Computed values

compound; system; theory; remark; core-level In 3d binding-energy shift (relative to its element's mean in the defect-free film) [eV]
a-InGaZnO4 (cooling rate 3 K/ps); "In atom (neighbours O at 2.14, 2.14, 2.17, 2.20 and 2.23 Å; nearest metal Zn at 3.13 Å; 2.63 Å from the defect) at interstitial H (charge +1; as a hydroxyl; nearest metals Ga at 2.3 Å, Ga at 2.4 Å, In at 2.6 Å, Ga at 3.0 Å and Ga at 3.0 Å)"; HSE06 ΔSCF on r²SCAN geometries; "not checked against measurements; a learned potential made the glass; without the cell's charged background, about 0.2 eV higher per unit of positive charge"; 0.61